Crystal  Symmetry  Functional  Clamped-ion permittivity ε_∞ computed with the r2SCAN functional
LuBiO₃  Pna2₁, no. 33  r²SCAN  5.13
dicalcium magnesium disilicate  P2₁/c, no. 14  r²SCAN  2.77
In₃GaS₄  Cm, no. 8  r²SCAN  5.82
K₃P₇S₁₉  P2₁, no. 4  r²SCAN  4.78